Simulation summary

compound, symmetry, system, theory, remark, result
amorphous In-Ga-Zn oxide (In:Ga:Zn = 3:1:1), -, "Ga atom (bonded to 4 O; to 5 O without the defect; 2.75 Å from the defect) at interstitial H (charge -1; as H on metal; nearest metals In at 1.9 Å, In at 1.9 Å, Ga at 2.7 Å, Zn at 3.0 Å and Zn at 3.0 Å)", DFT (r2SCAN), "not checked against measurements; a learned potential made the glass; usually not the lowest form at this charge; includes a lasting rearrangement of the glass; without the cell's charged background, about 0.2 eV higher per unit of positive charge; with the core hole its sign may differ", initial-state contribution to the Ga 1s binding energy shift from the average over Ga atoms in the defect-free film 0.17 eV; initial-state Ga 1s core-level binding energy shift relative to the same atom in the defect-free structure 0.01 eV
"amorphous SiBCN (hydrogen content 8 at.%, cell composition Si28B24N54C8H10)", -, "reaction B-C + HF → B-F + H-C of one molecule with one B-C bond, at one 1.59 Å bond picked for a low transition state, with the attacked B bonded to 2 N and 1 C, and the leaving C to 3 B and 1 Si at angles of 99°, 116° and 126° to the bond, in the product", r2SCAN+rVV10, the glass is a bond-switching model, partial charge of the attacked boron from Bader analysis 2.35 e; Bader charge q(C) of the leaving atom -2.04 e; partial charge (Bader) on the molecule's F -0.87 e; Bader charge of the transferred hydrogen 0.00 e
SiC, No. 186, "one O atom replacing one C atom at the (4,2)-type single Shockley SF on (0001), 6H polytype, Zhdanov notation read towards the Si face, charge state 0", DFT (r2SCAN), not checked against measurements; a lower structure may be missing, "E_seg at the site nearest the fault plane, negative for binding -0.022 eV; ΔE_seg (most favorable site near the fault, negative = segregation favored) -0.230 eV"
"Si(111) with one Si-H bond per outermost atom, of which 5.2 per nm² are converted to Si-Cl", -, "recoil ejection of Cl from the surface, Cl knocked outward at 0° to the surface normal, no atom higher, 1 Cl-Si bond to the substrate, 1.15 nm² supercell at 0 K", PBEsol on r2SCAN geometries, the same calculation in r2SCAN missed its lab check on differences between elements' cohesive energies, single-point removal energy of neutral Cl with no geometry optimization 4.35 eV
RuH(PF3)3* → Ru(PF3)3* + H* on Ru(0001), -, -, r2SCAN+rVV10//rev-vdW-DF2, this method puts whole depositions too far uphill, reaction energy with each species adsorbed separately -0.17 eV
amorphous Si3N4 with 4.3 NH2 and 4.3 NH per nm², -, "reaction N-H* + HfCp(NMe2)3 → N-Hf(C5H5)(NMe2)2* + HNMe2 (HfCp(NMe2)3 = (cyclopentadienyl)tris(dimethylamido)hafnium) at a full inhibitor layer of trichloro(propyl)silane (bound by Si(nPr)Cl3 + H* → SiC3H7Cl2* + HCl; 2.6 per nm²), 1.16 nm² cell, gas at 10 Pa", transition-state theory on r2SCAN+rVV10, "not checked against measurements; from a constrained structure, not a true saddle; its edge-sharing tetrahedra may be unusually reactive; one patch of a glass that a learned potential made; the slab has a lower form; with estimated vibrations", "activation energy of the reaction from the adsorbed state, from the local Arrhenius slope at 250 °C 3.34 eV; log10 of the prefactor of the reaction from the adsorbed state in s⁻¹ at 250 °C 11.0; log10(k/s⁻¹) from the adsorbed state at 250 °C -21.2; log10 of the reactive sticking probability at 250 °C -33.8"
Ir(CH2CHCHCH2)Cp adsorbed on Ir(111), -, -, rev-vdW-DF2, -, shortest C–Ir bond length between adsorbate and surface 2.08 Å; d_max(Ir-C) within the adsorbate 2.39 Å; d_max(C-C) within the adsorbate 1.47 Å; d_Ir–H of the adsorbed species 1.79 Å; d_C–H of the adsorbed species 1.28 Å
clean GaAs(001)-c(4×4)β surface, -, "reaction SiH4(g) → SiH3* + H* (dissociative adsorption) at the two atoms of one dimer (bare As and bare As), mid-block dimer, 1.28 nm² periodic cell", r2SCAN+rVV10, this method missed its lab check on barriers; other bonds change too, reverse activation barrier E_a(rev) 0.72 eV
I substituting for P in free-standing puckered monolayer black phosphorus, -, -, dielectric-dependent range-separated hybrid r2SCAN, such values missed their lab check, E(0/1-) - E_VBM 1.83 eV; E_CBM - E(0/1-) 0.32 eV; charge-state transition energy E(0/-1) on the absolute vacuum scale -3.93 eV
gaseous CuHF, -, name: fluorohydridocopper, ωB97M-V//ωB97X-D3(BJ), -, Cu 3d AO contribution to the excess-electron MO (optimized anion) 60 %; Cu 4s AO contribution to the excess-electron MO (optimized anion) 30 %; H 1s AO contribution to the excess-electron MO (optimized anion) 6 %; rms radius of the added electron's orbital at the anion equilibrium geometry 1.2 Å
low-cristobalite SiO2(101) with 4.9 single silanol groups per square nanometre, -, "reaction Ga-O-H* + HfCl4 → Ga-O-HfCl3* + HCl (next cycle's ligand exchange; following O-H* + GaMe3 → O-GaMe2* + CH4 and then O-GaMe2* + H2O → O-GaMe(OH)* + CH4 and then O-GaMe(OH)* + H2O → O-Ga(OH)2* + CH4; the grafted Ga is bonded to one O and one OH of the surface), 1.63 nm² surface cell", HSE06-D3(BJ)//r2SCAN+rVV10, not checked against measurements, "E_ads before reaction (negative = bound) -1.82 eV; overall reaction energy, from separated reactants to separated products -0.46 eV; E_rxn at the most stable site found (separated products vs. separated reactants) -0.55 eV; ΔE_rxn from the separated reactants to the adsorbed products, prior to desorption -0.76 eV; energy of desorption of the gaseous product 0.30 eV"
Al, -, Sb at a substitutional site, DFT (PBEsol), this method missed its lab check, defect relaxation volume 12.4 Å³; strain derivative of the formation energy under tensile biaxial strain in the (111) plane -71 meV/%; strain derivative of the defect formation energy under uniaxial tension along [100] -19 meV/%
the gas-phase oxidative addition RhCl(CO) + N2H4 → Rh(NH2)2Cl(CO), -, -, CCSD(T)//ωB97X-D3(BJ), "the same calculation in ωB97M-V missed its lab check on activation energies; part of the path wasn't followed, so the barrier may be higher; a far lower saddle may exist; its basis overbinds saddles with such heavy atoms, so the barrier is probably too low", "transition-state enthalpy at 298 K (relative to the separated reactants, triplet path) 41.7 kJ/mol"
GaN, -, "Ge-for-N substitution, charge 0, spin 1/2, about C1 symmetry, nucleus: Ga with 4 N at 1.93 to 1.95 Å, 5.0 Å from the atom with the most spin", DD-PBE0 on HSE06 geometries, the isotropic part lacks core polarization, isotropic hyperfine parameter a(⁶⁹Ga) 26.8 MHz; Ga-69 dipolar hyperfine constant A_dip (A∥ = A_iso + 2A_dip) 3.57 MHz
H transfer from adsorbed cyclo[CH2CH2CHCHCH] to the Rh(111) surface to form adsorbed cyclopentadiene, -, -, r2SCAN+rVV10//rev-vdW-DF2, not checked against measurements; the slab's lower magnetic state isn't used, reaction energy with each species adsorbed separately -0.45 eV
a-HfO2 slab with 6.7 surface OH per nm², -, "reaction O-H* + Hf(OtBu)4 → O-Hf(OtBu)3* + tBuOH (Hf(OtBu)4 = tetrakis(tert-butoxo)hafnium) at a full inhibitor layer of trimethoxy(propyl)silane (bound by Si(nPr)(OMe)3 + H* → SiC5H13O2* + CH4O; 2.5 per nm²), in-plane cell area 1.19 nm², pressure of the gas 10 Pa", transition-state theory on rev-vdW-DF2//r2SCAN+rVV10, "not checked against measurements; crowded by its periodic images; from a constrained structure, not a true saddle; one patch of a glass that a learned potential made; with estimated vibrations", log10(k/s⁻¹) from the adsorbed state at 250 °C -36.8
gaseous SiCl2I, -, name: dichloroiodosilyl radical, ωB97M-V//ωB97X-D3(BJ), -, "ΔE for cation relaxation from the neutral equilibrium structure -1.11 eV; E(anion, optimized) − E(anion, neutral geometry) -1.00 eV"
TiC, Fm-3m, "slip by 1/2[1-10] on (110), under 2% tensile biaxial strain in the plane", PBEsol on r2SCAN geometries, not checked against measurements, γ_us (normal relaxation only) 2430 mJ/m²
amorphous InGaZnO_x (In/Ga/Zn molar ratio 5/1/3), -, "In atom (bonded to 6 O; 3.05 Å from the defect) at interstitial H (charge +1; as a hydroxyl; nearest metals In at 2.5 Å, In at 2.5 Å, In at 3.0 Å, In at 3.0 Å and In at 3.0 Å)", DFT (r2SCAN), "such values missed their lab check, which had only other elements; a learned potential made the glass", nuclear quadrupole interaction constant C_Q(¹¹⁵In) -207 MHz; quadrupolar asymmetry 0.57
"carbon-doped HfO2 in the polar Pca2_1 phase, C on 3.12% of cation sites", -, "zero stress, single Hf31CO64 SQS, single domain, axis 1 ∥ long axis, axis 3 ∥ P (fluorite reference)", DFT-LDA, not checked against measurements, "33 component of the piezoelectric strain tensor d -1.7 pm/V; 31 component of the piezoelectric strain tensor d -1.5 pm/V; 32 component of the piezoelectric strain tensor d -1.8 pm/V; 15 component of the piezoelectric strain tensor d -1.6 pm/V; 24 component of the piezoelectric strain tensor d 6.8 pm/V; effective d33,f of a film clamped by its substrate, along c -2.86 pm/V"
rutile TiO2 with 2 Ti replaced by Al and 1 oxygen vacancy in a supercell of 16 formula units, -, "lowest arrangement found, (110) film strained 50% of the way to the lattice of MoO2, space group Cm, the ideal rutile cell's axes a ≤ b, single domain at 0 K and fixed strain", DFT (PBEsol), "the same calculation in r2SCAN+rVV10 missed its lab check; the rutile cell can't hold a distortion that may lower it; for one orientation of the dopants; the cell is polar, so this may be a frozen ferroelectric's response; undoped rutile TiO2 comes out much too soft", mean static dielectric constant ε_0 145; through-thickness static relative permittivity 73.3; static dielectric tensor component ε_aa 135; static permittivity in the b direction 135; ε_c(0) 164
low-density a-InGaZnO4 model with ρ = 5.24 g·cm⁻³, -, "Ga atom (bonded to 4 O; 3.90 Å from the defect) at an O vacancy (charge +2; the missing O was bonded to 2 In and 1 Zn; nearest metals In at 2.0 Å, In at 2.1 Å, Zn at 2.3 Å, Ga at 3.1 Å and Zn at 3.2 Å)", DFT (r2SCAN), such values missed their lab check; a learned potential made the glass; includes a lasting rearrangement of the glass, gallium-71 quadrupolar coupling C_Q 24.6 MHz; quadrupolar asymmetry 0.52
clean 2×1-reconstructed Si(001) surface with one As impurity just beneath the reaction site, -, "reaction GeH4(g) → GeH3* + H* (dissociative adsorption) at the two atoms of one dimer (bare Si and bare Si), 2.36 nm² surface cell", r2SCAN+rVV10, -, formed Ge-Si bond length in the final state (FS) 2.37 Å; formed H-Si bond length in the final state (FS) 1.49 Å
the 180° domain wall on (10-10) in wurtzite CuI, -, the zigzag inversion boundary IDB*, DFT (PBEsol), not checked against measurements; a lower form on the path isn't counted, "barrier to domain-wall propagation by one step, whole wall moving together 143.9 mJ/m²"
polar orthorhombic (Pca21) HfO2 with In on 12.5% of the cation sites and compensating vacancies on 3.12% of the O sites, -, "stress-free, one quasi-random Hf28In4O62 cell", r2SCAN+rVV10, -, effective CN of In 6.0; mean bond distance of In to its bonded neighbours 2.169 Å; effective CN of Hf 6.6; mean bond distance of Hf to its bonded neighbours 2.126 Å; effective CN of O 3.4; mean bond distance of O to its bonded neighbours 2.130 Å
"Al0.67Sc0.33N:Be (rock salt, 6.25 cation% Be, 2.08% of N sites vacant for charge compensation)", -, "fully relaxed, single Al29Sc16Be3N47 SQS", r2SCAN+rVV10, -, unit-cell volume per cation site 18.72 Å³
the gas-phase dissociative electron attachment e⁻ + CHF2 → CHF + F⁻, -, -, PBE0-D3(BJ)//ωB97X-D3(BJ), not checked against measurements, thermochemical threshold at 0 K 1.88 eV
gas-phase reaction cyclo[CH(SiI3)CHCHCHCH] → cyclo[CHCHCHCHCHI] + SiI2, -, -, r2SCAN+rVV10//PBE0-D3(BJ), not checked against measurements, ΔH_rxn at 298 K 285.4 kJ mol⁻¹
the gas-phase dissociation FeCpCl⁻ → FeCp + Cl⁻, -, -, ωB97M-V//ωB97X-D3(BJ), not checked against measurements; a ground state's spin is unsure, dissociation energy (T = 0 K) 2.59 eV
clean TiN (100) facet, -, "reaction Ru(tmm)(CO)3 → Ru(tmm)(CO)2* + CO* (Ru(tmm)(CO)3 = tricarbonyl(trimethylenemethane)ruthenium) at a full inhibitor layer of ethanethiol (bound by EtSH → C2H5S* + ½ H2; 5.0 per nm²), in-plane cell area 1.78 nm², pressure of the gas 10 Pa", transition-state theory on optB88-vdW//r2SCAN+rVV10, "not checked against measurements; a higher saddle may lie on the way; from a constrained structure, not a true saddle; its electronic state is in doubt; with estimated vibrations", log10(k/s⁻¹) from the adsorbed state at 250 °C -5.8
"Ge–H bond-breaking reaction of GeH(SiH3)(OH)–H, a cluster model for SiGe, with OH⁻(aq)", -, "microsolvated by 3 extra waters, 1 mol/L etchant, associative route", ωB97M-V/C-PCM//B3LYP-D4, "this method missed its lab check; no saddle was found, so a constrained structure stands in for it", free energy of the second transition state (Ge–H bond breaking) relative to the isolated reactants at 25 °C 91.1 kJ mol⁻¹
H_i point defect near the interface of a-HfO2 on a-SiO2, -, "distance to interface 1 = 2.1 Å, in a-SiO2, CN(O) = 1 at q = +1, CN(Hf) = 1 and CN(Si) = 1 at q = -1", HISS, one site in one model; shallow levels aren't counted; its depth differs with its charge, energetically favored charge state with the Fermi level at the top of the valence band of amorphous HfO2 1 e; stable charge q with the Fermi energy at the amorphous HfO2 conduction-band edge -1 e